Calculated properties

With r²SCAN+rVV10, we obtain for NaGaSn$_7$ [P3m1, no. 156] a formation energy of -0.07 eV/atom.
With DFT (r2SCAN), we obtain for In$_2$GaVO$_6$ [P-6m2, no. 187] (remark: the magnetic order is undecided) a net magnetic moment of 0.20 μB/atom.
Calculations on a (100)-oriented LiTlBr$_4$ surface [I-4, no. 82] with r²SCAN+rVV10 yield a surface energy of 0.19 J/m2.
Calculations on CsTi3Bi3 [Immm] (j: 0.1, double counting: fixed, bands: pbesol, kelvin: 600) with PBEsol+DMFT at 600 K with J = 0.1 eV and a fixed double counting, paramagnetic yield a paramagnet's gap by DMFT of 0.0 eV, a mass enhancement by DMFT of 1.30, an electronic heat capacity coefficient γ by DMFT, per formula unit of 32.3 mJ/(mol K²), a paramagnet's largest lasting local moment along one axis by DMFT of 0.31 μB and a largest instantaneous local moment along one axis by DMFT of 1.47 μB.
Calculations on MnCrTa$_2$N$_2$ [P4mm, no. 99] with DFT (r2SCAN) yield a shear modulus of 135 GPa and a Young's modulus of 337 GPa.
With r²SCAN+rVV10, we obtain for CoPt$_2$Te$_4$ [P-3m1, no. 164] a net magnetic moment of 0.00 μB/atom.
With r²SCAN+rVV10, we obtain for Cd$_8$Te$_7$Se [F-43m, no. 216] a volume of 33.8 Å³/atom.
Calculations on CsPO3 [P21/c] with r²SCAN0 yield a net magnetic moment of 0.00 μB/atom.